Simulation summary

Ir2Co4AlGa5 in I4/mmm; LDA; magnetic moment per atom 0.0 Bohr magnetons per atom
GaSb3Se4Te2 in R3m, -0.8% biaxial strain in the (0001) plane; rVV10 (remark: without LO-TO splitting); highest phonon wavenumber at q = 0 (without LO–TO splitting) 188 cm-1
Ga2Al2P3Bi in P3m1; PBEsol; mean atomic volume 23 Å³/atom
InBiO2 in P6_3/mmc, biaxial ε∥ = -1.2%, (11-20) plane; PET-OMat-S (machine-learned potential) (remark: without LO-TO splitting); highest phonon wavenumber at q = 0 (without LO–TO splitting) 525 cm-1
In2Al3As3Bi2 in R3m; HSE06; calculated bandgap 0.0 eV
Ag2LiInBr2Cl4 in P1, keeping the Na2LiInBr2Cl4 lattice; r2SCAN; lowest optical phonon frequency at Γ (imaginary shown as negative) 30.78 cm-1; ⟨ε∞⟩ 3.454; mean long-wavelength refractive index 1.858
Mg2Pd2Sn in Immm; BEEF-vdW (remark: without LO-TO splitting); highest phonon wavenumber at q = 0 (without LO–TO splitting) 295 cm-1
Ta3Mg in P4/mmm; PET-OMAD-S (machine-learned potential); second-order elastic constant C44 78.50 GPa; Poisson's ratio from the Hill-averaged bulk and shear moduli 0.299; isotropic aggregate VP 3.790 km s⁻¹; speed of sound (shear waves, polycrystal) 2.030 km s⁻¹; ΘD (elastic) 256.5 K
Mo2VC in P63/mmc; PBEsol; lowest optical phonon frequency at Γ (imaginary shown as negative) -42.13 cm-1
BaSrNb2O6 in Fm-3m; AM05; D(E) averaged from about 0.2 eV below to about 0.2 eV above EF 0.236 states/eV per atom
Mg4SSeTe2 in P3m1; PET-OMAD-S (machine-learned potential); E_form -1.0 eV per atom
Sn5S2Se2Te in R3m; PET-OMat-S (machine-learned potential); lowest optical phonon frequency at Γ (imaginary shown as negative) -46.99 cm-1